α-cristobalite SiO₂(101) surface with 4.9 single silanol groups per nm², C atom (in C2H6AlO; bonded to 2 H, C and Al) of the adsorbed product of the step O-AlEt2* + H2O → O-AlEt(OH)* + C2H6 (earlier: AlEt3 monomer binds at O-H and loses Et as C2H6), coverage 0.61 per nm²
functional: r2SCAN ΔSCF on r2SCAN+rVV10 geometries
remark: not checked against measurements; the product may have lower forms
XPS chemical shift of C 1s with respect to C bound to 2 H, C and Al in gaseous triethylaluminium: -0.30 eV
initial-state part of the C 1s shift (relative to C bonded to 2 H, C and Al in gaseous AlEt3): 0.12 eV
final-state (screening) part of the C 1s shift (relative to C bonded to 2 H, C and Al in gaseous AlEt3): -0.42 eV